Calculated properties

With PBEsol, we obtain for the (110) surface plane of NiRuY2 (space group P4/mmm, #123) (4.7 Å film) a WF of 3.3 eV. With r2SCAN+D3(BJ)+SOC, we obtain for a Te_{As} center (site 5 of 6) in AlGa2B3As6 (space group P1, #1) (1 in 24) (remark: doubtful: it includes the strain energy of another functional's geometry) a substitution energy E_sub of 1.7 eV. With PET-MAD-S 1.6 (machine-learned potential), we obtain for a neutral Si vacancy in TaTi5C4Si2 (space group P-3m1) (48-atom cell, from the pure elements) an E_f of 2.0 eV. With PBEsol, we obtain for the (11-20) surface plane of CuSr2Si (space group R3m, #160) (4.2 Å film) a calculated VBM–CBM gap of 0.0 eV. Calculations on the (11-20) surface of Cd4ZnSTe4 (space group R3m) (8.9 Å film) with vdW-DF2 (remark: doubtful: it includes the strain energy of another functional's geometry) yield a surface energy γ of 0.2 J/m2. With SCAN+rVV10, we obtain for CrB-type NbB (remark: doubtful: it includes the strain energy of another functional's geometry) an enthalpy of formation of -0.8 eV/atom. Calculations on the (110) surface plane of Ba2PoMnO6 (space group Fm-3m, #225) (5.8 Å film) with HSE06 (remark: not the ground state) yield a maximum site-projected spin moment of 2.556 μ_B. With PBEsol, we obtain for a La_{Y} center (next to 2 As and 4 Se) in Y4AsSe3 (space group I4/mmm, #139) (1 in 16) a substitution energy E_sub of 0.0 eV. With HSE06, we obtain for a neutral Mg_{Si} center (9-fold site) in Pt4ScMgSi2 (space group Amm2, #38) (24-atom cell) a density of states N(E) averaged over approximately EF ± 0.4 eV of 0.270 states/eV per atom. With r2SCAN, we obtain for the (100) surface plane of CrP2 (space group C2/m, #12) (7.1 Å film) a surface energy γ of 1.5 J/m2. With HSEsol, we obtain for the (11-20) surface plane of TiCdTeO6 (space group P312, #149) (5.2 Å film) an IP of 8.7 eV. Calculations on a neutral V_{Ga} center (site 1 of 3) in Al2Ga5As7 (space group Imm2, #44) (28-atom cell, from the pure elements) with LDA (remark: doubtful: it includes the strain energy of another functional's geometry) yield an E_f of 3.5 eV.